{"compound": "α-Al2O3", "system": "Hg_Al defect, charge 0, spin 1/2, about C1 symmetry, nucleus: O with 3 Al at 1.87 to 2.02 Å and 1 Hg at 2.20 Å, with the most spin", "method": "DD-PBE0 on HSE06 geometries", "isotropic hyperfine parameter a for ¹⁷O [MHz]": -58.2, "¹⁷O dipolar hyperfine coupling T (A∥ = a_iso + 2T) [MHz]": -44.4, "¹⁷O nuclear quadrupole coupling e²Qq/h [MHz]": -4.63, "site spin magnetisation (Voronoi-cell integration) [electrons]": 0.255}
{"compound": "ordered Hf0.5Zr0.5O2", "space_group": "Pc", "system": "La_Zr–Y_Zr, polar orthorhombic phase, Hf and Zr in alternate (001) planes, charge -1, spin 1/2, about C1 symmetry, nucleus: O with 1 Hf at 2.06 Å, 1 O at 2.12 Å, 1 Y at 2.23 Å and 1 La at 2.29 Å, with the most spin", "method": "PBEsol on HSE06 geometries", "remark": "this charge is never the stable one", "isotropic hyperfine parameter a for ¹⁷O [MHz]": -37.2, "¹⁷O dipolar hyperfine coupling T (A∥ = a_iso + 2T) [MHz]": -71.6, "¹⁷O nuclear quadrupole coupling e²Qq/h [MHz]": -7.32, "site spin magnetisation (Voronoi-cell integration) [electrons]": 0.452}
{"compound": "low quartz (SiO2)", "system": "Os_Si defect, charge -1, spin 3/2, about C2 symmetry, nucleus: O with 2 Si at 1.61 to 1.63 Å, 3.47 Å from the atom with the most spin, mean of 2 alike", "method": "DD-PBE0 on HSE06 geometries", "isotropic hyperfine parameter a for ¹⁷O [MHz]": 0.70, "¹⁷O dipolar hyperfine coupling T (A∥ = a_iso + 2T) [MHz]": -0.20, "¹⁷O nuclear quadrupole coupling e²Qq/h [MHz]": -5.89, "site spin magnetisation (Voronoi-cell integration) [electrons]": -0.001}
{"compound": "monoclinic HfO2", "space_group": "P21/c", "system": "Al on Hf's site next to Si on Hf's site, charge 0, spin 1/2, about C1 symmetry, nucleus: O with 4 Hf at 2.14 to 2.32 Å, 2.49 Å from the atom with the most spin", "method": "r2SCAN on HSE06 geometries", "remark": "a lower, rearranged state exists; in a test radical the isotropic part was over 25% off the all-electron value", "isotropic hyperfine parameter a for ¹⁷O [MHz]": -16.6, "¹⁷O dipolar hyperfine coupling T (A∥ = a_iso + 2T) [MHz]": -8.26}
{"compound": "beta-Ga2O3", "system": "Be_Ga–Si_Ga, charge +1, spin 1/2, on the Ga site with 4 O at a mean 1.84 Å and the Ga site with 4 O at a mean 1.84 Å, about Cs symmetry, nucleus: O with 1 Be at 1.60 Å and 2 Ga at 1.83 to 1.93 Å, 2.7 Å from the atom with the most spin, mean of 2 alike", "method": "DD-PBE0 on HSE06 geometries", "isotropic hyperfine parameter a for ¹⁷O [MHz]": -3.21, "¹⁷O dipolar hyperfine coupling T (A∥ = a_iso + 2T) [MHz]": -3.81, "¹⁷O nuclear quadrupole coupling e²Qq/h [MHz]": 5.57, "site spin magnetisation (Voronoi-cell integration) [electrons]": 0.019}
{"compound": "rutile GeO2", "space_group": "P42/mnm", "system": "Hg on Ge's site, charge -1, spin 1/2, about D2h symmetry, nucleus: O with 2 Ge at 1.78 Å and 1 Hg at 2.15 Å, 2.15 Å from the atom with the most spin, mean of 2 alike", "method": "DD-PBE0 on HSE06 geometries", "isotropic hyperfine parameter a for ¹⁷O [MHz]": 14.5, "¹⁷O dipolar hyperfine coupling T (A∥ = a_iso + 2T) [MHz]": 0.48, "¹⁷O nuclear quadrupole coupling e²Qq/h [MHz]": 6.77, "site spin magnetisation (Voronoi-cell integration) [electrons]": -0.009}
{"compound": "MgO", "system": "B_Mg–B_Mg, charge +1, spin 1/2, about C2 symmetry, nucleus: O with 1 B at 1.49 Å and 5 Mg at 2.10 to 2.41 Å, 1.49 Å from the atom with the most spin, mean of 2 alike", "method": "PBEsol on HSE06 geometries", "remark": "this charge is never the stable one", "isotropic hyperfine parameter a for ¹⁷O [MHz]": -19.8, "¹⁷O dipolar hyperfine coupling T (A∥ = a_iso + 2T) [MHz]": -10.2, "¹⁷O nuclear quadrupole coupling e²Qq/h [MHz]": -4.22, "site spin magnetisation (Voronoi-cell integration) [electrons]": 0.061}
{"compound": "c-In2O3", "system": "W_In–V_In, charge +1, spin 1/2, on the In site with 6 O at a mean 2.18 Å and the In site with 6 O at a mean 2.19 Å, about C1 symmetry, nucleus: O with 4 In at 2.16 to 2.22 Å, 2.66 Å from the atom with the most spin", "method": "DD-PBE0 on HSE06 geometries", "remark": "this charge is never the stable one", "isotropic hyperfine parameter a for ¹⁷O [MHz]": -6.58, "¹⁷O dipolar hyperfine coupling T (A∥ = a_iso + 2T) [MHz]": -10.7, "site spin magnetisation (Voronoi-cell integration) [electrons]": 0.058}
{"compound": "monoclinic ZrO2", "space_group": "P21/c", "system": "Sc_Zr–V_O, charge 0, spin 1/2, on the O site with 3 Zr at a mean 2.09 Å, about C1 symmetry, nucleus: O with 2 Zr at 2.03 to 2.06 Å and 1 Sc at 2.13 Å, 3.62 Å from the atom with the most spin", "method": "HSE06", "isotropic hyperfine parameter a for ¹⁷O [MHz]": -9.03, "¹⁷O dipolar hyperfine coupling T (A∥ = a_iso + 2T) [MHz]": -2.19, "¹⁷O nuclear quadrupole coupling e²Qq/h [MHz]": 0.82, "quadrupole asymmetry parameter": 0.51, "site spin magnetisation (Voronoi-cell integration) [electrons]": 0.033, "local s-channel spin population (PAW-sphere projection) [electrons]": 0.001}
{"compound": "rutile TiO2", "space_group": "P42/mnm", "system": "Pt on Ti's site, charge +1, spin 1/2, about C1 symmetry, nucleus: O with 1 Pt at 1.90 Å and 2 Ti at 2.12 to 2.15 Å, with the most spin", "method": "HSE06", "isotropic hyperfine parameter a for ¹⁷O [MHz]": -42.8, "¹⁷O dipolar hyperfine coupling T (A∥ = a_iso + 2T) [MHz]": -84.2, "¹⁷O nuclear quadrupole coupling e²Qq/h [MHz]": 7.30, "quadrupole asymmetry parameter": 0.30, "site spin magnetisation (Voronoi-cell integration) [electrons]": 0.531, "local s-channel spin population (PAW-sphere projection) [electrons]": 0.009}
{"compound": "rutile SnO2", "system": "Sb_Sn–V_Sn, charge -2, spin 1/2, about C1 symmetry, nucleus: O with 3 Sn at 2.07 to 2.09 Å, 2.62 Å from the atom with the most spin", "method": "r2SCAN on HSE06 geometries", "remark": "not fully relaxed; in a test radical the isotropic part was over 25% off the all-electron value", "isotropic hyperfine parameter a for ¹⁷O [MHz]": -16.6, "¹⁷O dipolar hyperfine coupling T (A∥ = a_iso + 2T) [MHz]": -15.7}
{"compound": "hexagonal La2O3", "system": "F_O–V_O, charge -2, spin 3/2, on the O site with 6 La at a mean 2.73 Å and the O site with 4 La at a mean 2.39 Å, about Cs symmetry, nucleus: O with 4 La at 2.30 to 2.48 Å, 4.63 Å from the atom with the most spin", "method": "PBEsol on HSE06 geometries", "remark": "the ground state is unsure", "isotropic hyperfine parameter a for ¹⁷O [MHz]": -0.16, "¹⁷O dipolar hyperfine coupling T (A∥ = a_iso + 2T) [MHz]": 0.91, "¹⁷O nuclear quadrupole coupling e²Qq/h [MHz]": -1.20, "site spin magnetisation (Voronoi-cell integration) [electrons]": 0.111}
{"compound": "tetragonal SrTiO3", "system": "Tc_Ti defect, charge -1, spin 1, about C2h symmetry, nucleus: O with 2 Ti at 1.91 to 2.00 Å and 2 Sr at 2.65 to 2.71 Å, 4.42 Å from the atom with the most spin, mean of 4 alike", "method": "DD-PBE0 on HSE06 geometries", "remark": "some of the distortion may be the host's own", "isotropic hyperfine parameter a for ¹⁷O [MHz]": -0.53, "¹⁷O dipolar hyperfine coupling T (A∥ = a_iso + 2T) [MHz]": -0.35, "¹⁷O nuclear quadrupole coupling e²Qq/h [MHz]": -0.95, "site spin magnetisation (Voronoi-cell integration) [electrons]": 0.002}
{"compound": "cubic Y2O3", "system": "Zr_Y defect, charge 0, spin 1/2, on the Y site with 6 O at a mean 2.28 Å, about C3 symmetry, nucleus: O with 1 Zr at 2.25 Å and 3 Y at 2.29 to 2.33 Å, 2.25 Å from the atom with the most spin, mean of 3 alike", "method": "PBEsol on HSE06 geometries", "isotropic hyperfine parameter a for ¹⁷O [MHz]": -4.26, "¹⁷O dipolar hyperfine coupling T (A∥ = a_iso + 2T) [MHz]": -1.40, "¹⁷O nuclear quadrupole coupling e²Qq/h [MHz]": -1.02, "site spin magnetisation (Voronoi-cell integration) [electrons]": 0.017}
{"compound": "ZnO", "system": "Al_Zn–Cu_Zn, charge +1, spin 1/2, about Cs symmetry, nucleus: O with 1 Al at 1.77 Å, 2 Zn at 2.01 to 2.02 Å and 1 Cu at 2.18 Å, 2.18 Å from the atom with the most spin", "method": "r2SCAN on HSE06 geometries", "remark": "in a test radical the isotropic part was over 25% off the all-electron value", "isotropic hyperfine parameter a for ¹⁷O [MHz]": 0.84, "¹⁷O dipolar hyperfine coupling T (A∥ = a_iso + 2T) [MHz]": -2.07}
{"compound": "HfSiO4", "space_group": "I41/amd", "system": "P on Si's site next to a vacancy of Si, charge 0, spin 1/2, about C1 symmetry, nucleus: O with 2 Hf at 1.94 to 1.97 Å, 2.5 Å from the atom with the most spin", "method": "r2SCAN on HSE06 geometries", "remark": "in a test radical the isotropic part was over 25% off the all-electron value", "isotropic hyperfine parameter a for ¹⁷O [MHz]": -22.2, "¹⁷O dipolar hyperfine coupling T (A∥ = a_iso + 2T) [MHz]": -6.80}